Computed values

When the intermediate in the aqueous cleavage of the In-P bond of In(OH)2(H2O)-PH2 (a cluster model of InP) by water (4 further explicit waters, in pure water, hydrolysis; at this point: with the bond whole and no new group other than water on the metal) is calculated with B3LYP-D4/C-PCM, the indium–phosphorus separation along the bond to the leaving group is 2.789 Å.